Relaxed structures from a DFT study of Ta on Si's site at the 30° Shockley partial in Si (Fd-3m)

They can include metastable forms and reference structures, such as a clean host or a free molecule. Learned potentials proposed many of the starting structures, and made any amorphous part.

The defect in the dipole's cell (Si575Ta, net moment 1 μB), relaxed in r2SCAN:
576
Lattice="20.5541 -18.8822 0.9265 19.5229 18.8822 -0.7957 0 0 15.3992" pbc="T T T"
Si 11.992 9.037 -0.317
Si 25.392 6.657 -0.161
Si 25.367 9.006 -0.179
Si 14.228 9.826 -0.2
Si 27.578 9.797 -0.247
Si 14.25 12.198 -0.178
Si 16.547 3.535 -0.081
Si 23.223 3.522 -0.061
Si 16.498 5.893 -0.149
Si 23.177 5.875 -0.117
Si 18.724 6.669 -0.119
Si 18.705 9.026 -0.136
Si 20.931 9.804 -0.131
Si 20.938 12.16 -0.104
Si 23.159 12.943 -0.13
Si 16.496 12.961 -0.115
Si 23.193 15.3 -0.066
Si 21.014 2.737 -0.041
Si 16.552 15.32 -0.041
Si 18.798 16.107 -0.018
Si 12.376 -0.415 0.14
Si 18.904 -0.4 0.083
Si 14.546 0.388 0.069
Si 21.108 0.383 0.065
Si 12.419 -2.784 0.266
Si 25.755 -2.747 0.259
Si 28.086 -6.656 0.405
Si 10.288 -6.045 0.436
Si 10.282 -3.736 0.436
Si 30.313 -3.429 0.449
Si 30.32 -5.824 0.506
Si 8.052 -6.749 0.563
Si 5.878 -2.78 0.672
Si 32.558 -2.631 0.833
Si 5.952 -0.398 0.849
Si 3.789 0.406 0.939
Si 39.548 -0.407 1.067
Si 37.357 0.403 1.118
Si 4.073 2.76 1.16
Si 6.339 3.528 1.241
Si 32.743 -0.247 1.284
Si 33.308 3.627 1.321
Si 6.382 5.894 1.318
Si 31.103 3.046 1.395
Si 33.168 5.959 1.46
Si 8.63 6.651 1.518
Si 28.706 8.999 1.644
Si 10.875 9.851 1.58
Si 9.185 -0.631 1.716
Si 10.951 2.693 1.68
Si 13.136 5.883 1.681
Si 26.524 5.878 1.749
Si 28.741 6.645 1.651
Si 15.354 9.04 1.737
Si 13.173 3.518 1.763
Si 26.56 3.528 1.805
Si 19.843 5.879 1.814
Si 15.365 6.675 1.76
Si 22.062 6.658 1.806
Si 22.039 9.011 1.79
Si 17.588 9.814 1.785
Si 24.257 9.789 1.754
Si 24.255 12.139 1.776
Si 17.603 12.174 1.812
Si 19.835 12.952 1.829
Si 24.462 0.374 1.949
Si 17.676 2.744 1.866
Si 24.355 2.731 1.858
Si 19.894 3.524 1.873
Si 19.885 15.31 1.899
Si 22.112 16.103 1.882
Si 15.591 -0.403 2.043
Si 22.258 -0.408 1.979
Si 28.803 -0.366 1.989
Si 11.244 0.365 2.036
Si 17.795 0.39 2.006
Si 17.983 -16.112 2.084
Si 20.207 -15.319 2.072
Si 20.249 -12.962 2.145
Si 20.17 -3.539 2.113
Si 15.72 -2.758 2.128
Si 22.386 -2.761 2.121
Si 22.478 -12.18 2.164
Si 15.849 -12.147 2.188
Si 15.833 -9.802 2.222
Si 22.49 -9.821 2.194
Si 18.046 -9.024 2.188
Si 24.722 -9.042 2.243
Si 18.015 -6.673 2.177
Si 24.706 -6.682 2.224
Si 13.568 -5.915 2.241
Si 20.23 -5.893 2.169
Si 13.523 -3.56 2.191
Si 26.893 -3.528 2.227
Si 11.391 -9.083 2.348
Si 26.937 -5.89 2.303
Si 9.169 -2.891 2.327
Si 29.118 -2.694 2.31
Si 30.787 0.793 2.318
Si 29.202 -9.847 2.403
Si 11.375 -6.743 2.37
Si 31.445 -6.645 2.464
Si 6.945 -5.969 2.502
Si 6.962 -3.629 2.546
Si 33.685 -5.864 2.656
Si 33.717 -3.485 2.732
Si 7.257 0.361 2.697
Si 35.999 -2.759 2.814
Si 2.717 -0.41 2.857
Si 0.527 0.398 2.908
Si 36.262 -0.404 3.031
Si 34.094 0.415 3.124
Si 7.482 2.703 3.149
Si 34.222 2.778 3.282
Si 32.011 6.658 3.405
Si 9.751 3.433 3.536
Si 29.83 5.749 3.533
Si 9.755 5.827 3.477
Si 11.992 9.038 3.532
Ta 29.992 3.162 3.561
Si 11.989 6.655 3.578
Si 14.226 9.832 3.646
Si 27.592 9.784 3.582
Si 14.316 2.736 3.729
Si 16.492 5.888 3.701
Si 23.186 5.873 3.727
Si 18.72 6.666 3.73
Si 25.4 6.657 3.676
Si 18.705 9.024 3.711
Si 25.374 9.008 3.665
Si 20.931 9.804 3.716
Si 14.243 12.207 3.666
Si 20.944 12.162 3.742
Si 23.168 12.944 3.716
Si 16.49 12.964 3.738
Si 21.026 2.737 3.805
Si 27.553 2.663 3.76
Si 16.54 3.528 3.769
Si 23.238 3.519 3.782
Si 16.539 15.324 3.813
Si 23.215 15.303 3.778
Si 18.783 16.108 3.836
Si 25.441 -0.482 3.929
Si 18.947 -0.399 3.922
Si 27.579 0.326 3.864
Si 14.434 0.385 3.949
Si 21.151 0.383 3.904
Si 21.288 -16.117 3.991
Si 16.907 -15.307 4.037
Si 23.529 -15.323 4.018
Si 19.049 -2.755 4.029
Si 12.223 -0.433 4.046
Si 16.926 -12.952 4.103
Si 23.583 -12.964 4.093
Si 19.145 -12.174 4.08
Si 19.146 -9.82 4.111
Si 21.367 -9.045 4.117
Si 21.337 -6.693 4.104
Si 16.897 -5.9 4.104
Si 23.558 -5.925 4.134
Si 23.493 -3.579 4.071
Si 16.842 -3.546 4.052
Si 12.412 -2.78 4.121
Si 25.704 -2.804 4.116
Si 25.824 -12.188 4.16
Si 12.508 -9.88 4.233
Si 25.846 -9.821 4.183
Si 14.708 -9.049 4.158
Si 14.688 -6.696 4.152
Si 28.085 -9.037 4.3
Si 28.088 -6.657 4.255
Si 10.245 -5.927 4.289
Si 10.224 -3.565 4.297
Si 30.33 -3.442 4.294
Si 8.05 -6.748 4.405
Si 30.325 -5.832 4.353
Si 5.919 -2.799 4.512
Si 6.133 -0.436 4.635
Si 32.598 -2.683 4.66
Si 3.926 0.388 4.742
Si 30.83 0.736 4.78
Si 39.484 -0.406 4.949
Si 32.902 -0.325 5.007
Si 37.29 0.402 5.013
Si 4.092 2.752 4.998
Si 6.353 3.518 5.074
Si 33.23 3.649 5.249
Si 6.391 5.887 5.159
Si 33.153 5.976 5.316
Si 8.635 6.648 5.363
Si 10.875 9.849 5.43
Si 10.925 2.679 5.544
Si 13.127 5.873 5.533
Si 28.73 6.641 5.452
Si 28.701 8.995 5.486
Si 13.159 3.503 5.617
Si 26.513 5.879 5.595
Si 15.359 6.669 5.608
Si 22.063 6.657 5.649
Si 15.351 9.036 5.581
Si 22.038 9.01 5.636
Si 17.587 9.809 5.632
Si 24.256 9.787 5.598
Si 24.251 12.136 5.628
Si 28.92 -0.356 5.708
Si 17.68 2.745 5.711
Si 24.318 2.73 5.733
Si 31.087 2.912 5.712
Si 19.897 3.525 5.718
Si 26.508 3.529 5.665
Si 19.844 5.88 5.66
Si 17.607 12.169 5.656
Si 19.839 12.951 5.674
Si 19.892 15.309 5.74
Si 22.121 16.103 5.721
Si 15.626 -0.404 5.847
Si 17.82 0.391 5.827
Si 24.415 0.374 5.848
Si 17.972 -16.113 5.949
Si 20.198 -15.319 5.929
Si 22.224 -0.412 5.867
Si 20.244 -12.961 5.999
Si 22.473 -12.176 6.018
Si 15.842 -12.148 6.046
Si 22.489 -9.818 6.046
Si 18.043 -9.026 6.041
Si 18.01 -6.675 6.033
Si 20.226 -5.896 6.023
Si 13.529 -3.565 6.038
Si 20.164 -3.543 5.969
Si 15.725 -2.759 5.969
Si 22.378 -2.765 5.976
Si 11.088 0.345 5.986
Si 15.829 -9.803 6.076
Si 24.722 -9.038 6.097
Si 24.71 -6.677 6.074
Si 13.572 -5.919 6.08
Si 26.906 -3.518 6.073
Si 29.141 -2.682 6.142
Si 11.389 -9.094 6.158
Si 11.378 -6.753 6.164
Si 26.944 -5.883 6.152
Si 29.203 -9.85 6.251
Si 31.442 -6.648 6.318
Si 6.938 -5.973 6.349
Si 9.142 -2.881 6.302
Si 6.944 -3.634 6.421
Si 33.683 -5.875 6.513
Si 33.719 -3.501 6.593
Si 7.092 0.39 6.649
Si 35.988 -2.756 6.673
Si 2.776 -0.409 6.652
Si 0.583 0.397 6.714
Si 36.138 -0.391 6.921
Si 9.141 -0.628 6.957
Si 33.927 0.44 7.023
Si 7.456 2.72 7.017
Si 34.212 2.79 7.168
Si 9.749 5.831 7.33
Si 32.033 6.717 7.27
Si 9.737 3.442 7.391
Si 29.822 5.938 7.397
Si 11.986 6.654 7.429
Si 11.992 9.036 7.381
Si 27.577 9.794 7.414
Si 29.804 3.593 7.524
Si 16.497 5.895 7.55
Si 25.387 6.657 7.52
Si 25.366 9.006 7.513
Si 14.23 9.823 7.495
Si 14.253 12.193 7.513
Si 14.33 2.737 7.575
Si 27.633 2.754 7.579
Si 16.548 3.536 7.617
Si 23.207 3.522 7.644
Si 23.173 5.875 7.577
Si 18.724 6.669 7.578
Si 18.705 9.026 7.561
Si 20.93 9.803 7.565
Si 20.937 12.16 7.593
Si 23.159 12.942 7.566
Si 16.498 12.959 7.582
Si 23.193 15.299 7.631
Si 25.609 -0.402 7.748
Si 27.816 0.412 7.656
Si 21.002 2.736 7.664
Si 16.556 15.318 7.654
Si 18.8 16.106 7.68
Si 21.302 -16.118 7.833
Si 12.377 -0.416 7.838
Si 18.901 -0.401 7.787
Si 14.547 0.388 7.768
Si 21.103 0.382 7.771
Si 16.906 -15.312 7.905
Si 23.541 -15.327 7.858
Si 23.589 -12.967 7.936
Si 19.144 -12.172 7.933
Si 16.833 -3.54 7.905
Si 23.523 -3.54 7.918
Si 19.04 -2.754 7.882
Si 16.923 -12.956 7.959
Si 25.83 -12.196 8.004
Si 19.15 -9.816 7.962
Si 25.848 -9.826 8.031
Si 14.709 -9.035 8.011
Si 21.373 -9.034 7.968
Si 14.68 -6.686 8.006
Si 21.352 -6.677 7.953
Si 16.889 -5.894 7.956
Si 23.578 -5.897 7.983
Si 12.419 -2.785 7.962
Si 25.747 -2.75 7.96
Si 12.495 -9.821 8.088
Si 28.086 -9.041 8.15
Si 28.086 -6.66 8.106
Si 10.288 -6.048 8.126
Si 10.282 -3.738 8.13
Si 30.322 -3.436 8.147
Si 8.052 -6.751 8.243
Si 30.319 -5.829 8.205
Si 5.877 -2.781 8.366
Si 32.593 -2.702 8.526
Si 5.952 -0.399 8.545
Si 3.788 0.405 8.636
Si 39.548 -0.408 8.76
Si 37.357 0.401 8.809
Si 4.079 2.759 8.855
Si 6.344 3.526 8.939
Si 32.816 -0.36 8.971
Si 6.384 5.892 9.017
Si 33.125 3.619 9.115
Si 33.141 5.954 9.173
Si 8.631 6.649 9.217
Si 28.692 6.734 9.317
Si 28.683 9.066 9.333
Si 10.876 9.847 9.279
Si 9.185 -0.632 9.413
Si 10.951 2.693 9.379
Si 30.92 2.881 9.411
Si 13.136 5.884 9.38
Si 26.502 5.896 9.443
Si 15.353 9.043 9.437
Si 24.256 9.791 9.448
Si 13.173 3.519 9.462
Si 26.536 3.542 9.509
Si 19.841 5.881 9.513
Si 15.365 6.678 9.46
Si 22.06 6.66 9.502
Si 22.038 9.013 9.487
Si 17.588 9.813 9.484
Si 24.254 12.14 9.472
Si 17.603 12.173 9.511
Si 19.836 12.951 9.528
Si 17.671 2.746 9.568
Si 24.338 2.742 9.566
Si 19.887 3.526 9.577
Si 19.886 15.308 9.598
Si 22.114 16.101 9.581
Si 15.59 -0.4 9.744
Si 22.26 -0.403 9.687
Si 28.82 -0.377 9.654
Si 11.243 0.364 9.734
Si 17.793 0.392 9.709
Si 24.463 0.389 9.655
Si 17.997 -16.116 9.796
Si 20.217 -15.32 9.776
Si 20.252 -12.962 9.846
Si 20.172 -3.537 9.815
Si 15.72 -2.755 9.828
Si 22.389 -2.755 9.822
Si 15.831 -12.155 9.897
Si 22.48 -12.179 9.864
Si 15.826 -9.807 9.924
Si 22.492 -9.819 9.895
Si 18.041 -9.026 9.889
Si 24.723 -9.041 9.944
Si 18.014 -6.673 9.878
Si 24.708 -6.679 9.924
Si 13.568 -5.907 9.939
Si 20.231 -5.891 9.87
Si 13.523 -3.555 9.89
Si 26.896 -3.527 9.924
Si 11.387 -9.065 10.042
Si 26.938 -5.889 10.003
Si 9.169 -2.893 10.022
Si 29.12 -2.702 10.005
Si 30.884 0.611 9.965
Si 29.203 -9.85 10.103
Si 11.373 -6.729 10.066
Si 31.448 -6.652 10.163
Si 6.944 -5.97 10.189
Si 6.961 -3.629 10.239
Si 33.696 -5.894 10.359
Si 33.741 -3.53 10.433
Si 7.256 0.358 10.395
Si 36.011 -2.768 10.513
Si 2.719 -0.412 10.555
Si 0.529 0.397 10.605
Si 36.291 -0.414 10.73
Si 34.128 0.392 10.817
Si 7.483 2.7 10.849
Si 34.219 2.772 10.981
Si 32.032 6.724 11.115
Si 9.751 3.432 11.236
Si 9.756 5.825 11.177
Si 29.791 6.04 11.244
Si 11.992 9.037 11.234
Si 29.788 3.735 11.253
Si 11.989 6.654 11.278
Si 27.576 9.818 11.284
Si 14.314 2.738 11.43
Si 27.654 2.771 11.428
Si 16.492 5.89 11.402
Si 23.18 5.881 11.428
Si 18.72 6.668 11.431
Si 25.391 6.671 11.378
Si 18.705 9.026 11.412
Si 25.367 9.021 11.366
Si 14.227 9.829 11.353
Si 20.932 9.804 11.417
Si 14.245 12.203 11.38
Si 20.945 12.162 11.442
Si 23.169 12.943 11.416
Si 16.492 12.96 11.44
Si 21.021 2.742 11.509
Si 16.537 3.531 11.471
Si 23.229 3.527 11.489
Si 16.543 15.319 11.516
Si 23.215 15.301 11.478
Si 18.787 16.105 11.538
Si 18.949 -0.395 11.624
Si 25.52 -0.398 11.624
Si 14.432 0.387 11.65
Si 21.153 0.388 11.608
Si 27.694 0.404 11.554
Si 21.31 -16.12 11.683
Si 16.904 -15.309 11.731
Si 23.544 -15.324 11.714
Si 19.052 -2.749 11.729
Si 12.221 -0.43 11.746
Si 16.931 -12.954 11.801
Si 23.588 -12.964 11.791
Si 19.15 -12.17 11.778
Si 19.151 -9.814 11.81
Si 21.374 -9.032 11.816
Si 21.35 -6.676 11.803
Si 16.902 -5.891 11.803
Si 23.575 -5.898 11.833
Si 16.845 -3.539 11.752
Si 23.52 -3.541 11.769
Si 12.412 -2.776 11.821
Si 25.74 -2.745 11.811
Si 25.828 -12.188 11.859
Si 12.51 -9.829 11.938
Si 25.849 -9.82 11.882
Si 14.716 -9.027 11.859
Si 14.692 -6.679 11.852
Si 28.087 -9.037 12
Si 28.092 -6.657 11.954
Si 10.243 -5.919 11.989
Si 10.223 -3.558 11.997
Si 30.34 -3.445 11.991
Si 8.041 -6.723 12.106
Si 30.329 -5.833 12.051
Si 5.921 -2.805 12.211
Si 6.133 -0.44 12.334
Si 32.626 -2.721 12.353
Si 3.926 0.385 12.442
Si 30.932 0.605 12.417
Si 32.991 -0.392 12.718
Si 39.495 -0.409 12.652
Si 37.304 0.399 12.714
Si 4.096 2.75 12.699
Si 6.356 3.516 12.775
Si 33.153 3.626 12.919
Si 6.392 5.886 12.858
Si 30.954 2.864 13.029
Si 33.152 5.96 13.009
Si 8.636 6.648 13.063
Si 10.875 9.851 13.131
Si 10.923 2.679 13.246
Si 13.127 5.873 13.235
Si 28.692 6.74 13.199
Si 28.685 9.069 13.202
Si 13.157 3.504 13.318
Si 26.502 5.897 13.301
Si 15.359 6.669 13.311
Si 15.352 9.035 13.287
Si 22.038 9.012 13.339
Si 17.588 9.809 13.334
Si 24.255 9.789 13.305
Si 24.25 12.138 13.331
Si 28.985 -0.355 13.407
Si 17.679 2.747 13.412
Si 24.344 2.744 13.422
Si 19.895 3.528 13.421
Si 26.545 3.544 13.355
Si 19.844 5.882 13.362
Si 22.063 6.66 13.354
Si 17.608 12.169 13.36
Si 19.84 12.95 13.376
Si 19.893 15.308 13.443
Si 22.123 16.102 13.422
Si 15.625 -0.401 13.547
Si 17.819 0.394 13.527
Si 24.442 0.391 13.546
Si 18.009 -16.118 13.619
Si 20.224 -15.317 13.614
Si 22.244 -0.402 13.563
Si 20.253 -12.959 13.693
Si 15.84 -12.15 13.738
Si 22.479 -12.172 13.715
Si 22.494 -9.813 13.744
Si 18.044 -9.023 13.739
Si 18.014 -6.671 13.731
Si 20.231 -5.89 13.722
Si 13.53 -3.558 13.739
Si 20.172 -3.536 13.667
Si 15.726 -2.755 13.669
Si 22.388 -2.755 13.675
Si 11.086 0.345 13.687
Si 15.829 -9.803 13.773
Si 24.726 -9.033 13.794
Si 24.715 -6.67 13.772
Si 13.574 -5.91 13.782
Si 26.948 -5.878 13.848
Si 26.911 -3.51 13.768
Si 29.146 -2.687 13.837
Si 11.39 -9.069 13.87
Si 11.378 -6.733 13.869
Si 29.204 -9.85 13.951
Si 31.442 -6.646 14.02
Si 9.142 -2.881 14.005
Si 6.938 -5.972 14.061
Si 6.943 -3.633 14.128
Si 33.681 -5.868 14.227
Si 33.712 -3.489 14.316
Si 7.091 0.388 14.349
Si 35.988 -2.757 14.376
Si 2.778 -0.41 14.355
Si 0.585 0.397 14.419
Si 36.156 -0.396 14.632
Si 9.14 -0.628 14.66
Si 33.952 0.439 14.73
Si 7.454 2.72 14.72
Si 34.273 2.783 14.765
Si 29.836 3.578 14.963
Si 9.748 5.832 15.031
Si 32.041 6.715 14.959
Si 9.735 3.442 15.093
Si 29.832 5.929 15.069
Si 11.985 6.655 15.13
Si 14.329 2.737 15.276
Si 27.671 2.759 15.271
Si 25.637 -0.397 15.445
Si 27.854 0.418 15.354
Si 21.303 -16.118 15.532
Si 16.946 -15.308 15.552
Si 23.542 -15.327 15.557
Si 16.934 -12.952 15.645
Si 23.59 -12.966 15.635
Si 19.152 -12.168 15.626
Si 16.835 -3.539 15.603
Si 23.528 -3.536 15.617
Si 19.042 -2.753 15.579
Si 25.831 -12.194 15.703
Si 19.155 -9.812 15.658
Si 25.849 -9.825 15.729
Si 14.711 -9.034 15.708
Si 21.377 -9.03 15.666
Si 14.681 -6.685 15.704
Si 21.356 -6.674 15.652
Si 16.891 -5.893 15.654
Si 23.581 -5.894 15.682
Si 12.498 -9.822 15.788
Si 28.086 -9.038 15.848
